The reaction HfCp2Cl2 → Hf(C5H5)2Cl* + Cl* (HfCp2Cl2 = dichlorobis(cyclopentadienyl)hafnium) at a full inhibitor layer of bis(dimethylamino)dimethylsilane (bound by SiMe2(NMe2)2 → SiC6H17N2* + ½ H2; 1.9 per nm²) on bare Ru(0001) slab (1.57 nm² periodic slab model) was studied in optB88-vdW//r2SCAN+rVV10 (remark: not checked against measurements; an unconfirmed saddle; its electronic state is in doubt; the inhibitors move aside, over an unknown barrier), where its transition-state energy relative to the separated reactants equals 0.58 eV, its Ea from the adsorbed state equals 1.38 eV and its inhibitor-induced shift in transition-state energy (inhibited minus uninhibited surface, each at its best site) equals 2.11 eV.